Calculated properties

* Al2O3 on As-terminated In0.5Ga0.5As(001), As atom (bonded to 1 Al at 2.47 Å, 1 Ga at 2.53 Å, 1 As at 2.54 Å and 1 In at 2.73 Å; 2.5 Å from the defect's centre; 1.3 Å into the In0.5Ga0.5As from the interface) at an As dangling bond (backed by one Al, one Ga and one In) (charge +1; 1.1 Å into the In0.5Ga0.5As from the interface) in a stack: r2SCAN ΔSCF on HSE06 geometries (remark: atoms' shifts narrowly missed their lab check; one small model of the interface; the alloy is an ordered stand-in; a final state kept from drawing electrons into an empty level) core-level As 3d binding-energy shift (relative to the same atom without the defect) 1.06 eV
* zinc-blende gallium arsenide, defect pair of an oxygen-for-arsenic substitution and a magnesium-for-gallium substitution, charge 0, atom: As with 3 Ga at 2.42 to 2.43 Å and 1 Mg at 2.60 Å, 2.6 Å from the defect: r2SCAN ΔSCF (remark: such values missed their lab check; one k-point can split like atoms by about 0.3 eV) core-level As 3d binding-energy shift (relative to the perfect crystal) -0.50 eV, initial-state part of the As 3d shift (relative to the perfect crystal) -0.57 eV, final-state (screening) part of the As 3d shift (relative to the perfect crystal) 0.07 eV